| Crystal | Symmetry | Theory | Result | lab value |
|---|---|---|---|---|
| monoclinic Tl2CrVCl6 | C2/m, No. 12 | r2SCAN | mass per unit volume 4.70 g cm⁻³; energy relative to competing phases 1 meV atom⁻¹; cohesive energy per atom 3.44 eV per atom | - |
| cubic K3Sb | Fm-3m, No. 225 | r²SCAN+rVV10 | mass per unit volume 2.70 g cm⁻³; cohesive energy per atom 1.94 eV per atom | density 2.59 g/cm³ (cubic, BiF3 type, X-ray density) |
| RhSn4 | I41/amd | r2SCAN | mass per unit volume 7.85 g cm⁻³; energy relative to competing phases 99 meV atom⁻¹; cohesive energy per atom 3.84 eV per atom; Fermi-level density of states 0.50 per eV per atom | - |
| BaAg2MnV2O8 | P-3 | r²SCAN+U | mass per unit volume 5.43 g cm⁻³; energy relative to competing phases 8 meV atom⁻¹ | - |
| tetragonal ScTi2VZn2 | P4/mmm, No. 123 | PBE | mass per unit volume 5.38 g cm⁻³; energy relative to competing phases 33 meV atom⁻¹; cohesive energy per atom 3.89 eV per atom; Fermi-level density of states 1.34 per eV per atom | - |
| orthorhombic FeAu(CN)3 | Aem2, No. 39 | r2SCAN | mass per unit volume 3.74 g cm⁻³ | - |
| tetragonal Ba2Cu2CdS4 | P-4m2, No. 115 | r2SCAN | mass per unit volume 5.31 g cm⁻³; cohesive energy per atom 4.04 eV per atom | - |
| rhombohedral CoFe2O4 | R3m, No. 160 | r²SCAN+U | mass per unit volume 5.21 g cm⁻³; energy relative to competing phases 15 meV atom⁻¹ | CoFe2O4 (inverse spinel, Fd-3m): density 5.29 g/cm³ (298 K, X-ray density) |
| rhombohedral TlYTe2 | R-3m, No. 166 | r2SCAN | mass per unit volume 6.51 g cm⁻³; energy relative to competing phases -58 meV atom⁻¹; cohesive energy per atom 3.95 eV per atom | density 6.49 g/cm³ (α-NaFeO2 type, X-ray density) |
| orthorhombic V2O3F | Amm2, No. 38 | r²SCAN+U | mass per unit volume 4.47 g cm⁻³; energy relative to competing phases 5 meV atom⁻¹ | V2O3F (rutile, P42/mnm): density 4.57 g/cm³ (X-ray density, X-ray cell) |
| monoclinic V6O13 | C2/m, No. 12 | r2SCAN | mass per unit volume 3.78 g cm⁻³; energy relative to competing phases 39 meV atom⁻¹; cohesive energy per atom 5.97 eV per atom; Fermi-level density of states 0.32 per eV per atom | density 3.92 g/cm³ |
| orthorhombic SrMnO3 | Pnma, No. 62 | r²SCAN+U | mass per unit volume 5.01 g cm⁻³; energy relative to competing phases 29 meV atom⁻¹ | - |